DFT results

1. LaCoNi [Imma]: r2SCAN meta-GGA calculated band gap 0.00 eV
2. HfZrGe$_{2}$ [#26], SL with (m, n) = (2, 2): HSE06 hybrid DFT calculated band gap 0.00 eV
3. ScInN$_{2}$ [#115], SL with (m, n) = (1, 1): DFT (PBEsol) calculated band gap 1.24 eV
4. BaEuZn$_{4}$Si$_{3}$Ge [#38], SL with (m, n) = (1, 1): HSE06 hybrid DFT calculated band gap 0.00 eV
5. ZrSnS$_{4}$ [#82]: HSE06@PBE calculated band gap 2.49 eV
6. chalcopyrite copper indium sulfide: HSE06 hybrid DFT calculated band gap 1.23 eV; vs measured: band gap = 1.5 eV (tetragonal, direct)
7. Ga2AlBP3Sb [P3m1], 2 + 2 superlattice: HSE06 hybrid DFT calculated band gap 0.00 eV
8. Ba2SrMgSe4 [P2/m]: BEEF-vdW calculated band gap 2.01 eV